## reaction Hf(N(CH3)2)2(NH3)* → Hf(N(CH3)2)2(NH2)* + H* on Hf/N-terminated HfN(100)
harmonic transition-state theory on rev-vdW-DF2 results
remark: this method missed its lab check on barriers; the program warned about an electronic state; the barrier may be too low, as DFT didn't follow the whole path
log₁₀ of the forward rate constant k_f (s⁻¹) at 200 °C: 8.2
log₁₀ of the forward rate constant k_f (s⁻¹) at 300 °C: 8.8
log₁₀ of the forward rate constant k_f (s⁻¹) at 400 °C: 9.3
log10 k_b (s⁻¹ per site, unit coverages) at 300 °C: 1.9

## elementary step AlBr₂Cl* → AlBrCl* + Br* on the Al-terminated (110) surface of γ-TiAl
harmonic transition-state theory on rev-vdW-DF2 results
remark: this method missed its lab check on barriers
log₁₀ of the forward rate constant k_f (s⁻¹) at 200 °C: 11.3
log₁₀ of the forward rate constant k_f (s⁻¹) at 300 °C: 11.6
log₁₀ of the forward rate constant k_f (s⁻¹) at 400 °C: 11.7
log10 k_b (s⁻¹ per site, unit coverages) at 300 °C: 11.7
log10 of the reaction probability per gas-surface collision at 300 °C: 0.0

## bimolecular surface step Ir(CO)₃(ad) + Al(CH₃CH(CH₂)CH₃)3Cl(ad) → Ir(CH₃CH(CH₂)CH₃)(CO)₃(ad) + Al(CH₃CH(CH₂)CH₃)2Cl(ad) on the Al/Ir-terminated (110) facet of IrAl
harmonic transition-state theory on RPBE//rev-vdW-DF2 results
remark: a bond is so stretched that an adsorbate may be little more than its pieces; the barrier may be far too high, as the path may not begin at the reactant's lowest pose; the path may not begin at the reactant's pose
lg(k_f/s⁻¹) at 200 °C, site-normalised, unit coverages: -3.8
lg(k_f/s⁻¹) at 300 °C, site-normalised, unit coverages: -1.1
lg(k_f/s⁻¹) at 400 °C, site-normalised, unit coverages: 0.8

## surface reaction SiBrI₃(a) → SiI₃(a) + Br(a) on the Si termination of TiSi(210) (unit cell axes b < c < a)
harmonic transition-state theory on optB88-vdW//rev-vdW-DF2 results
remark: the same calculation in rev-vdW-DF2 missed its lab check on barriers; an adsorbate has partly split; it probably has a faster way to split; no saddle was found on the path
log₁₀ of the forward rate constant k_f (s⁻¹) at 200 °C: 10.7
log₁₀ of the forward rate constant k_f (s⁻¹) at 300 °C: 11.1
log₁₀ of the forward rate constant k_f (s⁻¹) at 400 °C: 11.5
log10 k_b (s⁻¹ per site, unit coverages) at 300 °C: 4.7

## the reaction cyclo[C(CHC)CHCHCHCH]* → cyclo[C(CHC)CCHCHCH]* + H* on Ru(0001)
harmonic transition-state theory on r²SCAN+rVV10//rev-vdW-DF2 results
remark: the same calculation in rev-vdW-DF2 missed its lab check on barriers
log₁₀ of the forward rate constant k_f (s⁻¹) at 200 °C: 0.8
log₁₀ of the forward rate constant k_f (s⁻¹) at 300 °C: 3.0
log₁₀ of the forward rate constant k_f (s⁻¹) at 400 °C: 4.5
log10 k_b (s⁻¹ per site, unit coverages) at 300 °C: 7.1

## AlCl₂* → AlCl* + Cl* on Ni(111)
harmonic transition-state theory on optB88-vdW//rev-vdW-DF2 results
remark: the same calculation in rev-vdW-DF2 missed its lab check on barriers
log₁₀ of the forward rate constant k_f (s⁻¹) at 200 °C: 11.1
log₁₀ of the forward rate constant k_f (s⁻¹) at 300 °C: 11.3
log₁₀ of the forward rate constant k_f (s⁻¹) at 400 °C: 11.5
log10 k_b (s⁻¹ per site, unit coverages) at 300 °C: 10.1

## C₂H₂* → CHC* + H* on Mo(110)
harmonic transition-state theory on r²SCAN+rVV10//rev-vdW-DF2 results
remark: the same calculation in rev-vdW-DF2 missed its lab check on barriers
log₁₀ of the forward rate constant k_f (s⁻¹) at 200 °C: 3.0
log₁₀ of the forward rate constant k_f (s⁻¹) at 300 °C: 4.8
log₁₀ of the forward rate constant k_f (s⁻¹) at 400 °C: 6.1
log10 k_b (s⁻¹ per site, unit coverages) at 300 °C: 3.2
log10 of the reaction probability per gas-surface collision at 300 °C: 0.0

## reaction Co(iPr-amd)2* → Co(iPr-amd)* + iPr-amd* on Al/Co-terminated CoAl(110), iPr-amd: N,N'-diisopropylacetamidinate
harmonic transition-state theory on rev-vdW-DF2 results
remark: this method missed its lab check on barriers; the program warned about an electronic state; the saddle has no imaginary mode on a rigid slab; DFT didn't follow the whole path
log₁₀ of the forward rate constant k_f (s⁻¹) at 200 °C: 4.1
log₁₀ of the forward rate constant k_f (s⁻¹) at 300 °C: 5.2
log₁₀ of the forward rate constant k_f (s⁻¹) at 400 °C: 5.9
log10 k_b (s⁻¹ per site, unit coverages) at 300 °C: -5.0

## reaction ZrCp2* + H* → Zr(Cp)* + CpH* on Si-terminated ZrSi2(021) (axes c < a < b)
harmonic transition-state theory on r²SCAN+rVV10//rev-vdW-DF2 results
remark: the same calculation in rev-vdW-DF2 missed its lab check on barriers; the path may rise further; only an estimate, as no saddle converged
lg(k_f/s⁻¹) at 200 °C, site-normalised, unit coverages: -7.1
lg(k_f/s⁻¹) at 300 °C, site-normalised, unit coverages: -3.4
lg(k_f/s⁻¹) at 400 °C, site-normalised, unit coverages: -0.8
log10 k_b (s⁻¹ per site, unit coverages) at 300 °C: -4.3

## Ta(CH₃O)₄* → Ta(CH₃O)₃* + CH₃O* on Al-terminated Al₃Ta(110)
harmonic transition-state theory on r²SCAN+rVV10//rev-vdW-DF2 results
remark: the same calculation in rev-vdW-DF2 missed its lab check on barriers
log₁₀ of the forward rate constant k_f (s⁻¹) at 200 °C: 1.8
log₁₀ of the forward rate constant k_f (s⁻¹) at 300 °C: 4.0
log₁₀ of the forward rate constant k_f (s⁻¹) at 400 °C: 5.5
log10 k_b (s⁻¹ per site, unit coverages) at 300 °C: 7.6

## *SiBrCl → *SiCl + *Br on Mo₃Si(110) (Si-terminated)
harmonic transition-state theory on optB88-vdW//rev-vdW-DF2 results
remark: the same calculation in rev-vdW-DF2 missed its lab check on barriers
log₁₀ of the forward rate constant k_f (s⁻¹) at 200 °C: 10.1
log₁₀ of the forward rate constant k_f (s⁻¹) at 300 °C: 10.6
log₁₀ of the forward rate constant k_f (s⁻¹) at 400 °C: 10.9
log10 k_b (s⁻¹ per site, unit coverages) at 300 °C: 10.0

## *Al(C₂H₅)₂ + *ScCl₃ → *Al(C₂H₅)₂Cl + *ScCl₂ on the mixed Al/Sc-terminated Al₃Sc(111) surface
harmonic transition-state theory on optB88-vdW//rev-vdW-DF2 results
remark: the same calculation in rev-vdW-DF2 missed its lab check on barriers; a lower path, on which other bonds change too, may exist; only an estimate, as no saddle converged
lg(k_f/s⁻¹) at 200 °C, site-normalised, unit coverages: 1.4
lg(k_f/s⁻¹) at 300 °C, site-normalised, unit coverages: 3.3
lg(k_f/s⁻¹) at 400 °C, site-normalised, unit coverages: 4.6
log10 k_b (s⁻¹ per site, unit coverages) at 300 °C: 9.3

## the reaction CHCCHC* + O* → CCHCC* + OH* on Co(0001)
harmonic transition-state theory on RPBE//rev-vdW-DF2 results
lg(k_f/s⁻¹) at 200 °C, site-normalised, unit coverages: -2.2
lg(k_f/s⁻¹) at 300 °C, site-normalised, unit coverages: 0.5
lg(k_f/s⁻¹) at 400 °C, site-normalised, unit coverages: 2.5
log10 k_b (s⁻¹ per site, unit coverages) at 300 °C: 5.8

## the reaction C2H2* → 2 CH* on Si-terminated C49-TiSi2(021) (axes a < c < b)
harmonic transition-state theory on rev-vdW-DF2 results
remark: this method missed its lab check on barriers
log₁₀ of the forward rate constant k_f (s⁻¹) at 200 °C: 6.6
log₁₀ of the forward rate constant k_f (s⁻¹) at 300 °C: 7.8
log₁₀ of the forward rate constant k_f (s⁻¹) at 400 °C: 8.6
log10 k_b (s⁻¹ per site, unit coverages) at 300 °C: 0.0
log10 of the reaction probability per gas-surface collision at 300 °C: 0.0

## Ta(NH₃)Cl₃(ads) → Ta(NH₃)Cl₂(ads) + Cl(ads) on ε-TaN(101̄1) (N termination)
harmonic transition-state theory on RPBE//rev-vdW-DF2 results
log₁₀ of the forward rate constant k_f (s⁻¹) at 200 °C: 10.8
log₁₀ of the forward rate constant k_f (s⁻¹) at 300 °C: 11.1
log₁₀ of the forward rate constant k_f (s⁻¹) at 400 °C: 11.3
log10 k_b (s⁻¹ per site, unit coverages) at 300 °C: 4.5

## cyclo[CH(CH₃)CH₂CH₂CH₂CH₂]* + * → cyclo[C(CH₃)CH₂CH₂CH₂CH₂]* + H* over Rh(211)
harmonic transition-state theory on RPBE//rev-vdW-DF2 results
remark: the reactant is unbound in this method, so this means little
log₁₀ of the forward rate constant k_f (s⁻¹) at 200 °C: 6.5
log₁₀ of the forward rate constant k_f (s⁻¹) at 300 °C: 7.5
log₁₀ of the forward rate constant k_f (s⁻¹) at 400 °C: 8.2

## the reaction AlH2(N(CH3)3)* → AlH(N(CH3)3)* + H* on Al-terminated θ-CuAl2(001)
harmonic transition-state theory on optB88-vdW//rev-vdW-DF2 results
remark: the same calculation in rev-vdW-DF2 missed its lab check on barriers; the surface itself rearranges
log₁₀ of the forward rate constant k_f (s⁻¹) at 200 °C: 8.8
log₁₀ of the forward rate constant k_f (s⁻¹) at 300 °C: 9.6
log₁₀ of the forward rate constant k_f (s⁻¹) at 400 °C: 10.2
log10 k_b (s⁻¹ per site, unit coverages) at 300 °C: 11.1

## dissociation of adsorbed SiCl₃OH into adsorbed SiCl₃ and OH on Si-terminated hexagonal MoSi₂(101̄1)
harmonic transition-state theory on RPBE//rev-vdW-DF2 results
remark: the reactant is unbound in this method, so this means little
log₁₀ of the forward rate constant k_f (s⁻¹) at 200 °C: 1.6
log₁₀ of the forward rate constant k_f (s⁻¹) at 300 °C: 3.3
log₁₀ of the forward rate constant k_f (s⁻¹) at 400 °C: 4.5

## NH* dissociation to H* and N* on Ru/Si-terminated RuSi(110) (CsCl structure)
harmonic transition-state theory on r²SCAN+rVV10//rev-vdW-DF2 results
remark: the same calculation in rev-vdW-DF2 missed its lab check on barriers
log₁₀ of the forward rate constant k_f (s⁻¹) at 200 °C: -1.2
log₁₀ of the forward rate constant k_f (s⁻¹) at 300 °C: 1.4
log₁₀ of the forward rate constant k_f (s⁻¹) at 400 °C: 3.2
log10 k_b (s⁻¹ per site, unit coverages) at 300 °C: 5.8

## SiH₃SiH₂* → SiH₃* + SiH₂* on Si-terminated TaSi₂(101̄2)
harmonic transition-state theory on r²SCAN+rVV10//rev-vdW-DF2 results
remark: the same calculation in rev-vdW-DF2 missed its lab check on barriers; only an estimate, as no saddle converged
log₁₀ of the forward rate constant k_f (s⁻¹) at 200 °C: 10.5
log₁₀ of the forward rate constant k_f (s⁻¹) at 300 °C: 10.9
log₁₀ of the forward rate constant k_f (s⁻¹) at 400 °C: 11.1
log10 k_b (s⁻¹ per site, unit coverages) at 300 °C: 8.5

## *CH₂NH → *CH₂N + *H on the Al/Ni-terminated NiAl(110) facet
harmonic transition-state theory on optB88-vdW//rev-vdW-DF2 results
remark: the same calculation in rev-vdW-DF2 missed its lab check on barriers
log₁₀ of the forward rate constant k_f (s⁻¹) at 200 °C: 3.5
log₁₀ of the forward rate constant k_f (s⁻¹) at 300 °C: 5.3
log₁₀ of the forward rate constant k_f (s⁻¹) at 400 °C: 6.5
log10 k_b (s⁻¹ per site, unit coverages) at 300 °C: 1.6
log10 of the reaction probability per gas-surface collision at 300 °C: -2.5

## C₂H₅* + O* -> C₂H₄* + OH* on Ir (211)
harmonic transition-state theory on r²SCAN+rVV10//rev-vdW-DF2 results
remark: the same calculation in rev-vdW-DF2 missed its lab check on barriers
lg(k_f/s⁻¹) at 200 °C, site-normalised, unit coverages: -2.0
lg(k_f/s⁻¹) at 300 °C, site-normalised, unit coverages: 0.6
lg(k_f/s⁻¹) at 400 °C, site-normalised, unit coverages: 2.4
log10 k_b (s⁻¹ per site, unit coverages) at 300 °C: -2.9

## the reaction SiClF2* → SiF2* + Cl* on Ni/Si-terminated NiSi(111)
harmonic transition-state theory on optB88-vdW//rev-vdW-DF2 results
remark: the same calculation in rev-vdW-DF2 missed its lab check on barriers
log₁₀ of the forward rate constant k_f (s⁻¹) at 200 °C: 9.5
log₁₀ of the forward rate constant k_f (s⁻¹) at 300 °C: 10.1
log₁₀ of the forward rate constant k_f (s⁻¹) at 400 °C: 10.5
log10 k_b (s⁻¹ per site, unit coverages) at 300 °C: 6.4

## the reaction CH3N(CH2)CH2CH2N(CH3)CH3* → CH3N(CH2)CH2CHN(CH3)CH3* + H* on Co/Si-terminated CoSi(100)
harmonic transition-state theory on r²SCAN+rVV10//rev-vdW-DF2 results
remark: the same calculation in rev-vdW-DF2 missed its lab check on barriers; the slab's lower magnetic state isn't used
log₁₀ of the forward rate constant k_f (s⁻¹) at 200 °C: 3.9
log₁₀ of the forward rate constant k_f (s⁻¹) at 300 °C: 5.8
log₁₀ of the forward rate constant k_f (s⁻¹) at 400 °C: 7.2
log10 k_b (s⁻¹ per site, unit coverages) at 300 °C: 5.6